At the CCSD(T)//ωB97X-D3(BJ) level, the polar dissociation of an isolated SiHFI molecule to SiHI⁺ and F⁻ by electron impact (remark: not checked against measurements) shows a 0 K thermochemical limit for the reaction of 10.45 eV.
At the B2GP-PLYP-D3(BJ)//ωB97X-D3(BJ) level, the gas-phase dissociative ionization e⁻ + HfCl4(NCMe) → HfCl3(NCMe)⁺ + Cl + 2 e⁻ (NCMe: acetonitrile) (remark: not checked against measurements) shows a 0 K thermochemical limit for the reaction of 10.58 eV.
According to B2GP-PLYP-D3(BJ)//ωB97X-D3(BJ), the gas-phase dissociative ionization e⁻ + OiPr → MeCHO + CH3⁺ + 2 e⁻ (parent molecule: isopropoxyl radical) (remark: not checked against measurements) has a 0 K thermochemical limit for the reaction of 9.94 eV.
At the PBE0-D3(BJ)//ωB97X-D3(BJ) level, the gas-phase ion-pair formation e⁻ + Si(NMe2)(OH) → Si(NMe2)⁺ + OH⁻ + e⁻ (remark: not checked against measurements) shows a 0 K thermochemical limit for the reaction of 9.90 eV.
According to CCSD(T)//ωB97X-D3(BJ), gas-phase Cl⁺ formation via e⁻ + GaCl → Ga + Cl⁺ + 2e⁻ (remark: not checked against measurements) has a 0 K thermochemical limit for the reaction of 17.61 eV.
According to B2GP-PLYP-D3(BJ)//ωB97X-D3(BJ), the polar dissociation of an isolated POCl3 molecule to POCl2⁺ and Cl⁻ by electron impact (remark: not checked against measurements) has a 0 K thermochemical limit for the reaction of 8.95 eV.
At the PBE0-D3(BJ)//ωB97X-D3(BJ) level, the gas-phase ion-pair formation e⁻ + Co(CO)(NO)(CNMe) → Co(CO)(CNMe)⁺ + NO⁻ + e⁻ (CNMe: methyl isocyanide) (remark: not checked against measurements) shows a 0 K thermochemical limit for the reaction of 7.38 eV.
At the r²SCAN-D4//ωB97X-D3(BJ) level, the gas-phase dissociative electron attachment e⁻ + InHEt → InH + C2H5⁻ (remark: not checked against measurements) shows a 0 K thermochemical limit for the reaction of 1.32 eV.
At the ωB97M-V//ωB97X-D3(BJ) level, the gas-phase dissociative ionization e⁻ + ScMe → Sc + CH3⁺ + 2 e⁻ (remark: not checked against measurements; spin-contaminated) shows a 0 K thermochemical limit for the reaction of 12.00 eV.
According to r²SCAN-D4//ωB97X-D3(BJ), the gas-phase dissociative ionization e⁻ + InMe2(NH3) → InMe(NH3) + CH3⁺ + 2 e⁻ (remark: not checked against measurements) has a 0 K thermochemical limit for the reaction of 11.38 eV.
At the r²SCAN-D4//ωB97X-D3(BJ) level, the gas-phase electron-impact dissociative ionization RuO2H + e⁻ → O⁺ + Ru(O)H + 2e⁻ (remark: not checked against measurements) shows a 0 K thermochemical limit for the reaction of 19.09 eV.
At the r²SCAN-D4//ωB97X-D3(BJ) level, the gas-phase dissociative ionization e⁻ + Zn(allyl)Cl → Zn(allyl) + Cl⁺ + 2 e⁻ (remark: not checked against measurements) shows a 0 K thermochemical limit for the reaction of 17.51 eV.